Calculated properties

Mg$_5$SrP$_4$ in No. 164, (11$\bar{2}$0) surface, 6.3 Å thick film by HISS => IP 4.97 eV
BiGa$_2$Ir$_4$Nb$_4$Sb in No. 82 by vdW-DF-cx => calculated E$_g$ 0.32 eV
Sn$_2$Rh$_3$CoSc$_2$ in No. 69 by PBEsol+DMFT (remark: doubtful: the result may owe much to the strain of another method's geometry) => quasiparticle mass renormalization 1.262
Cu$_2$Rh$_5$Mn in No. 139, neutral vacancy on the Mn sublattice, cell size N$_{atoms}$ = 32 by r2SCAN+rVV10 => DOS near E$_F$ (about ±0.4 eV) 1.136 states/eV per atom, spin polarisation near the Fermi level 25.47 %, cell spin magnetic moment 6.585 μB, max. atomic spin moment m$_s$ 3.678 μB
SrBaPBr in No. 160, neutral vacancy on the Sr sublattice, cell size N$_{atoms}$ = 28 by PBEsol+D3 => cell spin magnetic moment 2 μB, max. atomic spin moment m$_s$ 0.520 μB
Al$_3$Mo$_5$ in No. 15, Ti substituting for Mo (14-fold site), 1 out of 20 by PBEsol => DOS near E$_F$ (about ±0.4 eV) 0.581 states/eV per atom
CuSrF$_4$ in No. 140, neutral vacancy on the Sr sublattice, cell size N$_{atoms}$ = 24 by MN15 (remark: doubtful: the run may have ended in a false, metastable or unconverged electronic or spin state) => calculated widest gap in the density of states around E$_F$ 3.154 eV, calculated energy of the lowest unoccupied state relative to the highest occupied state 0.000 eV, max. atomic spin moment m$_s$ 0.517 μB
HfSe in P63/mmc, neutral Se vacancy, 36-atom cell by HISS => DOS near E$_F$ (about ±0.4 eV) 0.263 states/eV per atom
cubic BP, Cl substituting for P, 1 out of 27 by PBEsol => energy of substitution 4.43 eV
Pd$_2$Se$_3$ in No. 60, (0 1 0) surface, 13.0 Å thick film by HSEsol => work function Φ 5.71 eV
Hf$_2$Ti$_3$C$_2$N$_3$ in No. 166, W substituting for Hf, 1 out of 8 by PBEsol => energy of substitution 2.40 eV
Al$_2$Zn$_4$Ag$_3$ in No. 12, neutral vacancy on the Ag sublattice (next to 2 Ag, 4 Al and 6 Zn), supercell size: 36 atoms, reference: pure elements by LDA (remark: doubtful: it includes the strain energy of another functional's geometry) => defect formation enthalpy ΔH$_f$ 1.21 eV
Al$_3$Pd$_2$Ba in No. 191, Cu substituting for Pd, 1 out of 12 by r2SCAN => energy of substitution 1.12 eV
Mg$_2$SiO$_4$ in No. 227, Bi substituting for Mg, x_Bi = 25% by PBEsol (remark: doubtful: the moment doesn't fit the electron count, so bands are partly filled on this k-mesh) => calculated widest gap in the density of states around E$_F$ 1.291 eV, calculated energy of the lowest unoccupied state relative to the highest occupied state 0.000 eV [measured: undoped Mg2SiO4 (forsterite, Pnma): band gap 7.8 eV]
CaLi$_2$I$_4$ in No. 12 by HSE06 => length of lattice vector a 14.97 Å, cell parameter along the b axis 4.622 Å, lattice parameter c 7.775 Å, density 3.558 g/cm^3, average nearest-neighbor distance 2.803 Å, lattice angle β of the conventional cell 103.1 °
LuOF in No. 166 by r2SCAN => directional harmonic mean hole mass ⟨1/m$_h$*⟩⁻¹ 1.644 m_e
Rh$_3$MnHf$_4$ in No. 123 by MACE-MPA-0 (machine-learned potential) => softest optical mode frequency at q = 0 (negative if unstable) 49.97 cm-1
Al$_{12}$Nb$_3$Ti in No. 229 by vdW-DF (remark: doubtful: it includes the strain energy of another functional's geometry) => E$_{form}$ -0.26 eV/atom
TaNbWSi6 in Fmm2, neutral Si vacancy (next to 3 Nb, 5 Si, 1 Ta and 1 W), 27-atom cell, from the pure elements by HSE06 (remark: doubtful: it includes the strain energy of another functional's geometry) => defect formation enthalpy ΔH$_f$ 3.45 eV
ilmenite-type SnCaO$_3$, Co substituting for Sn, 1 out of 8 by r2SCAN+rVV10 => energy of substitution 3.86 eV
TlY$_3$ in No. 166, Sn substituting for Tl, 1-in-9 doping, with +0.75% equibiaxial strain parallel to (111) by PBEsol => DOS near E$_F$ (about ±0.4 eV) 1.227 states/eV per atom
Al$_2$Pd$_5$ in No. 15, (0 0 1) surface, 3.6 Å thick film by PET-MAD-S 1.6 (machine-learned potential) => surface energy 1.71 J m-2
AgRbBr$_3$ in No. 87 by r2SCAN => DOS near E$_F$ (about ±0.4 eV) 0.239 states/eV per atom
Al$_5$W in No. 182, Ru substituting for W, 1 out of 6 by PBEsol => energy of substitution -0.68 eV